First-principles data

HISS predicts that MoP2 in C2/m (remark: without LO-TO splitting) has a highest optical phonon frequency at Γ of 530 1/cm.

TPSS gives HgNi in Pm-3m a density of states N(E) averaged over approximately EF ± 0.2 eV of 0.605 states/eV per atom and a mean Fermi velocity ⟨vF⟩ of 5.527 10⁵ m/s.

vdW-DF2 gives ordered In0.75Al0.25As0.75Sb0.25 in R3m a mean atomic volume of 32.3 Å3/atom.

r²SCAN predicts that Cd3HgSe4 in I-42m (remark: without LO-TO splitting) has a highest optical phonon frequency at Γ of 188 1/cm.

PBEsol predicts that Y2CF2 in P-3m1 has a heat of formation of -2.47 eV/atom.

r2SCAN+D3(BJ) gives ordered In0.5Ga0.5S in R3m (-0.5% uniaxial strain along [0001]) an average transverse strain of 0.055 %.

Stillinger-Weber (force field) predicts that ordered Cd0.2Hg0.4Zn0.4Se in R3m has a mean atomic volume of 25.7 Å3/atom.

PET-MAD-S 1.6+D3(BJ) (machine-learned potential) predicts that Sr3CaSe8 in P2 (+2.4% uniaxial strain along [001], other dimensions held) has an elastic strain energy of 2.772 meV atom⁻¹ and a tension-positive uniaxial stress of 1.288 GPa.

BEEF-vdW predicts that MgPbCdSnTe4 in P2/m has a B0 of 40 GPa.

r²SCAN predicts that Cd2CoSn in P63/mmc (remark: without LO-TO splitting) has a highest optical phonon frequency at Γ of 214 1/cm.

PBEsol gives LaCoNiAs2 in I-4m2 (-3% uniaxial strain along [001]) a total magnetic moment per atom of 0.10 Bohr magnetons per atom.

r²SCAN predicts that Pb3Cd2S2Se3 in R3m (remark: without LO-TO splitting) has a highest optical phonon frequency at Γ of 234 1/cm.